Computed values

We ran PBEsol on rock-salt ScSb (Fm3̄m) and found that its net moment is 0.00 μB/atom.
When Pt₈PdPr₃ (R3m) is calculated with r²SCAN (remark: 4f moments left out), the net moment is 0.00 μB/atom.